Task: estimate the GGA-PBEsol result for a Pb-on-Ge substitution (site 1 of 2) in monoclinic Pd3PtGe2Si2 (Pm, no. 6) (Pb doping level: 25%).
Answer: density of states within about 0.4 eV of the Fermi level 0.271 states/eV per atom

Task: estimate the revTPSS result for hexagonal vanadium tantalum niobium carbide (V3Ta2NbC6) (P-6, no. 174).
Answer: density of states within about 0.4 eV of the Fermi level 0.500 states/eV per atom

Q: What does r²SCAN give for a Sb-on-Si substitution (site 2 of 3) in trigonal V2Si3C5 (P3m1, no. 156) (1 of 12 replaced)?
A: The density of states within about 0.4 eV of the Fermi level is 0.335 states/eV per atom, the spin polarisation near the Fermi level is 25.72 %, the net spin moment of the cell is 2.775 μB and the largest spin moment on one atom is 0.313 μB.

Task: estimate the GGA-PBEsol result for tetragonal intermetallic Ag3In2Sn (P4/mmm, no. 123).
Answer: density of states within about 0.4 eV of the Fermi level 0.352 states/eV per atom

Q: What does WC give for a neutral Hf vacancy defect (6-fold site) in rhombohedral Zr2Hf2CN2 (R3m, no. 160) (cell size N_atoms = 28)?
A: The density of states within about 0.4 eV of the Fermi level is 0.458 states/eV per atom.

Q: What does SCAN give for a neutral Cu vacancy defect in fluorite-type CuAl2 (cell size N_atoms = 24)?
A: The density of states within about 0.4 eV of the Fermi level is 0.284 states/eV per atom.

Q: What does DFT-LDA give for hexagonal strontium aluminum silicide (SrAlSi) (P-6m2, no. 187)?
A: The density of states within about 0.4 eV of the Fermi level is 0.403 states/eV per atom.

Task: estimate the r²SCAN result for orthorhombic intermetallic MgAg2 (Immm, no. 71).
Answer: density of states within about 0.4 eV of the Fermi level 0.259 states/eV per atom

Q: What does GGA-PBE give for hexagonal ordered Hf0.5Zr0.5N (P-6m2, no. 187)?
A: The density of states within about 0.4 eV of the Fermi level is 0.241 states/eV per atom.

Q: What does LDA (VWN) give for Ga substituting for Si in CsCl-type RuSi (Pm-3m) (1 in 16)?
A: The density of states within about 0.4 eV of the Fermi level is 0.164 states/eV per atom.

Q: What does DFT-LDA give for an In-on-Si substitution (3-fold site) in orthorhombic Si2CGe (Pmn21, no. 31) (In doping level: 6.25%)?
A: The density of states within about 0.4 eV of the Fermi level is 0.086 states/eV per atom.

Q: What does AM05 give for a Ti-on-Sc substitution in rhombohedral scandium sulfide (ScS) (R-3m, no. 166) (+3% equibiaxial strain parallel to (111), Ti doping level 25%)?
A: The density of states within about 0.4 eV of the Fermi level is 0.736 states/eV per atom, the spin polarisation near the Fermi level is 16.83 %, the net spin moment of the cell is 1.071 μB and the largest spin moment on one atom is 0.811 μB.